Computed values

Compound; Symmetry; Functional; Remark; Result
Fe2Ni3Al; Cmcm; r2SCAN; -; "largest atomic moment 2.91 μB; magnetisation 1.21 T; size of the spin polarisation at Fermi level 35 %; lead of parallel spins over the best other order 36 meV per magnetic atom"
La₅O₅(O₂)₃; Cm; r2SCAN; the magnetic order is undecided; "largest atomic moment 0.35 μB; magnetisation 0.05 T; lead of parallel spins over the best other order 0.0 meV per magnetic atom"
Ag₂BiCu₄O₈; P2/m; r2SCAN; -; "largest atomic moment 0.52 μB; magnetisation 0.00 T; size of the spin polarisation at Fermi level 0.00 %; lead of parallel spins over the best other order -12 meV per magnetic atom"
Ni₉RuCu₂; P3̄m1; r2SCAN; -; "largest atomic moment 1.30 μB; magnetisation 0.64 T; size of the spin polarisation at Fermi level 46 %; lead of parallel spins over the best other order 28 meV per magnetic atom"
Nd₇VO₄Se₈; Pbam; r2SCAN; "4f moments left out; the magnetic order is undecided"; "largest atomic moment 1.48 μB; magnetisation 0.05 T; lead of parallel spins over the best other order 0.0 meV per magnetic atom"
Eu₄Te₃; R3̄m; r2SCAN+rVV10; the magnetic order is undecided; "largest atomic moment 7.07 μB; magnetisation 1.37 T; size of the spin polarisation at Fermi level 100 %; lead of parallel spins over the best other order 3 meV per magnetic atom"
orthorhombic SrCuO₂; -; r2SCAN; -; "largest atomic moment 0.50 μB; magnetisation 0.00 T; lead of parallel spins over the best other order -87 meV per magnetic atom"
BaY4Ga5; Cmcm; r2SCAN+rVV10; the magnetic order is undecided; "largest atomic moment 0.14 μB; magnetisation 0.03 T; size of the spin polarisation at Fermi level 17 %"
Fe7Rh2Ga; P4/mmm; r2SCAN; -; "largest atomic moment 3.15 μB; magnetisation 1.90 T; size of the spin polarisation at Fermi level 51 %; lead of parallel spins over the best other order 15 meV per magnetic atom"
Mg₂₄Zn₄CrV₃O₃₂; Fmmm; r2SCAN+U; -; "largest atomic moment 3.12 μB; magnetisation 0.00 T; lead of parallel spins over the best other order -52 meV per magnetic atom"
KPb₁₄MoS₁₆; I4/mmm; r2SCAN+rVV10; the magnetic order is undecided; "largest atomic moment 2.06 μB; magnetisation 0.04 T; lead of parallel spins over the best other order -4 meV per magnetic atom"
Li3Nb6O11; P-3m1; r2SCAN; the magnetic order is undecided; "largest atomic moment 0.17 μB; magnetisation 0.15 T; size of the spin polarisation at Fermi level 95 %; lead of parallel spins over the best other order 0.0 meV per magnetic atom"
CuFe₃(PO₄)₄; Pm; r2SCAN+U+rVV10; -; "largest atomic moment 3.97 μB; magnetisation 0.13 T; lead of parallel spins over the best other order -88 meV per magnetic atom"
Bi₄Nb₁₀TcTeO₃₆; P1; r2SCAN; the magnetic order is undecided; "largest atomic moment 1.55 μB; magnetisation 0.05 T; lead of parallel spins over the best other order -1 meV per magnetic atom"
Mg₃Ni₄ScTi₈O₂₄; R3; r2SCAN; -; "largest atomic moment 1.58 μB; magnetisation 0.20 T; size of the spin polarisation at Fermi level 100 %; lead of parallel spins over the best other order 6 meV per magnetic atom"
La₄₇Ni₁₅InN; Cm; r2SCAN; the magnetic order is undecided; "largest atomic moment 0.07 μB; magnetisation 0.01 T; size of the spin polarisation at Fermi level 0.00 %"
NiTc₂O₈; P3̄; r2SCAN+U; the magnetic order is undecided; "largest atomic moment 1.70 μB; magnetisation 0.14 T; lead of parallel spins over the best other order 0.0 meV per magnetic atom"
DyHCl; P4/nmm; r2SCAN; 4f moments left out; "largest atomic moment 0.13 μB; size of the spin polarisation at Fermi level 32 %"
Li₄₇TcO₂₃N; Pm; PBE0; the magnetic order is undecided; "largest atomic moment 1.58 μB; magnetisation 0.06 T"
ScCr₅Te₉; P6₃22; r2SCAN+rVV10; -; "largest atomic moment 3.49 μB; magnetisation 0.46 T; size of the spin polarisation at Fermi level 94 %; lead of parallel spins over the best other order 35 meV per magnetic atom"
Sr₃LaZnRuO₈; Amm2; r2SCAN; -; "largest atomic moment 1.52 μB; magnetisation 0.00 T; lead of parallel spins over the best other order -12 meV per magnetic atom"
CuCoVO₄; Cmcm; r2SCAN+U; the magnetic order is undecided; "largest atomic moment 2.61 μB; magnetisation 0.45 T; lead of parallel spins over the best other order 0.0 meV per magnetic atom"
Th₄MnFe₃Si₄; P4̄2m; r2SCAN; -; "largest atomic moment 2.85 μB; magnetisation 0.02 T; size of the spin polarisation at Fermi level 54 %; lead of parallel spins over the best other order -131 meV per magnetic atom"
monoclinic Nb₁₂O₂₉; -; r2SCAN; the magnetic order is undecided; "largest atomic moment 0.10 μB; magnetisation 0.03 T; size of the spin polarisation at Fermi level 57 %"